Q: What does DFT-r2SCAN give for an atomically thin sheet of CoC₄N₂H₄Cl₂ (remark: doubtful: the run may have ended in a false, metastable or unconverged electronic or spin state)?
A: The conduction band minimum below the vacuum level is 4.34 eV.

Task: estimate the DFT-r2SCAN result for intermetallic ScZr₂Ni₂ (P4/mbm).
Answer: near-Fermi-level density of states (DOS, window half-width ≈ 0.2 eV) 0.932 states/eV per atom